Calculated properties

formula & space group & functional & volume [Å3/atom] \\
\hline
MoHfC$_2$ & P-3m1, trigonal & SevenNet-0 (machine-learned potential) & 11.8 \\